Computed values

CaIr2O6 (Pnma) | r2SCAN | average phonon frequency of the Ca atoms: 219 cm⁻¹ | average phonon frequency of the Ir atoms: 187 cm⁻¹ | average phonon frequency of the O atoms: 441 cm⁻¹
FeVMoO7 (P-1) | r2SCAN+U | average phonon frequency of the Fe atoms: 237 cm⁻¹ | average phonon frequency of the V atoms: 417 cm⁻¹ | average phonon frequency of the Mo atoms: 292 cm⁻¹ | average phonon frequency of the O atoms: 429 cm⁻¹
LaCu2Si2 (I4/mmm) | r2SCAN | average phonon frequency of the La atoms: 124 cm⁻¹ | average phonon frequency of the Cu atoms: 139 cm⁻¹ | average phonon frequency of the Si atoms: 284 cm⁻¹
Bi6SnSe10 (R-3m) | r2SCAN+rVV10 | average phonon frequency of the Bi atoms: 73 cm⁻¹ | average phonon frequency of the Sn atoms: 80 cm⁻¹ | average phonon frequency of the Se atoms: 120 cm⁻¹
RbBS2 (R-3c) | r2SCAN+rVV10 | average phonon frequency of the Rb atoms: 73 cm⁻¹ | average phonon frequency of the B atoms: 641 cm⁻¹ | average phonon frequency of the S atoms: 245 cm⁻¹
KCaVO4 (Cmcm) | r2SCAN | average phonon frequency of the K atoms: 156 cm⁻¹ | average phonon frequency of the Ca atoms: 196 cm⁻¹ | average phonon frequency of the V atoms: 423 cm⁻¹ | average phonon frequency of the O atoms: 410 cm⁻¹
TlPTeO5 (P-1) | r2SCAN | average phonon frequency of the Tl atoms: 46 cm⁻¹ | average phonon frequency of the P atoms: 623 cm⁻¹ | average phonon frequency of the Te atoms: 176 cm⁻¹ | average phonon frequency of the O atoms: 465 cm⁻¹
RuBi4I2 (I4/m) | r2SCAN+rVV10 | average phonon frequency of the Ru atoms: 189 cm⁻¹ | average phonon frequency of the Bi atoms: 82 cm⁻¹ | average phonon frequency of the I atoms: 61 cm⁻¹
Ca6TiO8 (Fm-3m) | r2SCAN | average phonon frequency of the Ca atoms: 239 cm⁻¹ | average phonon frequency of the Ti atoms: 300 cm⁻¹ | average phonon frequency of the O atoms: 386 cm⁻¹
V2Cu3Sb4 (P6_3/mmc) | r2SCAN | average phonon frequency of the V atoms: 251 cm⁻¹ | average phonon frequency of the Cu atoms: 106 cm⁻¹ | average phonon frequency of the Sb atoms: 121 cm⁻¹
Li3LaAs2 (P-3m1) | r2SCAN | average phonon frequency of the Li atoms: 315 cm⁻¹ | average phonon frequency of the La atoms: 106 cm⁻¹ | average phonon frequency of the As atoms: 135 cm⁻¹
Y3Al2 (P4_2/mnm) | r2SCAN | average phonon frequency of the Y atoms: 116 cm⁻¹ | average phonon frequency of the Al atoms: 214 cm⁻¹